Compound, Space group, Functional, Volume [Å³/atom]
trigonal InGa₂BN₄, P3m1, PET-OMat-S (machine-learned potential), 11.3